[DFT (r2SCAN)] tetragonal RhIn₂ (I4/mcm) (remark: doubtful): density of states within about 0.4 eV of the Fermi energy = 0.476 states/eV per atom, GH = 48.23 GPa, polycrystalline Young's modulus (Hill) = 125.9 GPa, second-order elastic constant C11 = 144.3 GPa, second-order elastic constant C12 = 82.52 GPa, second-order elastic constant C13 = 76.39 GPa
[DFT (r2SCAN)] tetragonal Ba₂Sr₂InGa₃Al₄ (I4mm), [110]–[001] shear strain: +1.5%: density of states within about 0.4 eV of the Fermi energy = 0.290 states/eV per atom, strain energy = 0.501 meV/atom, shear stress = 0.390 GPa
[HISS] HfAl2 (P6/mmm): density of states within about 0.4 eV of the Fermi energy = 0.372 states/eV per atom, highest Γ-point phonon frequency of the simulation cell = 436.3 cm⁻¹
[GAM] LaNiO2 (P4/mmm): density of states within about 0.4 eV of the Fermi energy = 0.350 states/eV per atom, largest atomic spin magnetic moment = 0.047 μ_B